crystal  case  theory  remark  highest stable charge state [e]  lowest thermodynamically stable charge state [e]
InSb-I  Sn replacing In ($\mathrm{Sn_{In}}$)  DD-RSH-CAM  this method missed its lab check  1  0.00